With a collision-limit estimate on PBE0-D3(BJ) with Lindemann falloff, we obtain for the gas-phase reaction Pt(MeCp)(CH3)3 → Pt(CH3)3 + MeCp (remark: not checked against measurements) a log10(k_max / s⁻¹) at 300 °C in 100 Pa N₂, with k_max an upper bound on the rate constant of -5.2.
With a collision-limit estimate on CCSD(T)//PBE0-D3(BJ) with Lindemann falloff, we obtain for the gas-phase reaction SiF(CH3)3 → SiF(CH3)2 + CH3 (remark: not checked against measurements) a log10(k_max / s⁻¹) at 300 °C in 100 Pa N₂, with k_max an upper bound on the rate constant of -17.1.
Calculations on the gas-phase reaction SiH2Cl2 → SiHCl2 + H with a collision-limit estimate on ωB97M-V//PBE0-D3(BJ) with Lindemann falloff (remark: not checked against measurements) yield a log10(k_max / s⁻¹) at 300 °C in 100 Pa N₂, with k_max an upper bound on the rate constant of -20.2.
With a collision-limit estimate on CCSD(T)//PBE0-D3(BJ) with Lindemann falloff, we obtain for the gas-phase reaction Al(C2H5)2Cp → Al(C2H5)Cp + C2H5 (remark: not checked against measurements) a log10(k_max / s⁻¹) at 300 °C in 100 Pa N₂, with k_max an upper bound on the rate constant of -7.3.
With a collision-limit estimate on CCSD(T)//PBE0-D3(BJ) with Lindemann falloff, we obtain for the gas-phase reaction CH3CHCCCH2 → CH2CCCH + CH3 (remark: not checked against measurements) a log10(k_max / s⁻¹) at 300 °C in 100 Pa N₂, with k_max an upper bound on the rate constant of -12.9.
With a collision-limit estimate on PBE0-D3(BJ) with Lindemann falloff, we obtain for the gas-phase reaction OCHCHCO → OCCHCO + H (remark: not checked against measurements) a log10(k_max / s⁻¹) at 300 °C in 100 Pa N₂, with k_max an upper bound on the rate constant of -15.8.
With transition-state theory on r²SCAN-D4//ωB97M-V with Lindemann falloff, we obtain for the gas-phase reaction Al(Me-amd)(CH3)2 → AlH(CH3)2 + CH3NC(CH3)NCH2 (Me-amd: N,N'-dimethylacetamidinate) (remark: the same calculation in ωB97M-V missed its lab check on main-group rates; the saddle lies below the separated products; a bond opens before this saddle, over an unknown barrier) a log10(k_max / s⁻¹) at 300 °C in 100 Pa N₂, with k_max an upper bound on the rate constant of -10.1.
With a collision-limit estimate on r²SCAN-D4//PBE0-D3(BJ) with Lindemann falloff, we obtain for the gas-phase reaction Rh(MeCp)(chd) → Rh(cyclo[CH2CHCHCHCHCH])(MeCp) + H (chd: 1,3-cyclohexadiene) (remark: not checked against measurements) a log10(k_max / s⁻¹) at 300 °C in 100 Pa N₂, with k_max an upper bound on the rate constant of -12.7.
With a collision-limit estimate on ωB97M(2)//PBE0-D3(BJ) with Lindemann falloff, we obtain for the gas-phase reaction HfCl3 → HfCl2 + Cl (remark: not checked against measurements) a log10(k_max / s⁻¹) at 300 °C in 100 Pa N₂, with k_max an upper bound on the rate constant of -31.1.
With a collision-limit estimate on PBE0-D3(BJ) with Lindemann falloff, we obtain for the gas-phase reaction PF3 → PF2 + F (remark: not checked against measurements) a log10(k_max / s⁻¹) at 300 °C in 100 Pa N₂, with k_max an upper bound on the rate constant of -34.3.
Calculations on the gas-phase reaction Al(N(CH3)2)Br2 → Al(CH3NCH2)Br2 + H with a collision-limit estimate on CCSD(T)//PBE0-D3(BJ) with Lindemann falloff (remark: not checked against measurements) yield a log10(k_max / s⁻¹) at 300 °C in 100 Pa N₂, with k_max an upper bound on the rate constant of -17.4.
With transition-state theory on ωB97M-V//PBE0-D3(BJ) with Lindemann falloff, we obtain for the gas-phase reaction Cu(hfac)2 → Cu(hfac)(CF3) + CF3C(O)CHCO (hfac: hexafluoroacetylacetonate) (remark: this method missed its lab check on main-group rates; a bond opens before this saddle, over an unknown barrier) a log10(k_max / s⁻¹) at 300 °C in 100 Pa N₂, with k_max an upper bound on the rate constant of -9.0.